First-principles data

Ba2 Ga4 In1 Sn3 (space group P-4m2, No. 115) was studied in r2SCAN, where its bare intraband plasma frequency ħω_p equals 4.71 eV, its lowest principal unscreened plasma frequency equals 1.23 eV, its lowest plasmon energy equals 11.47 eV, its solar-weighted absorptance of an optically thick sample equals 37 %, its T_vis of a 10 nm film equals 15 % and its spectral width of the hyperbolic regime equals 0.24 eV. Within r2SCAN, O8 Pd7 (space group Pm-3, No. 200) is found to have a bare intraband plasma frequency ħω_p of 2.45 eV, a solar-weighted absorptance of an optically thick sample of 57 %, a T_vis of a 10 nm film of 29 % and an interband ε2 averaged over 800–2500 nm of 10.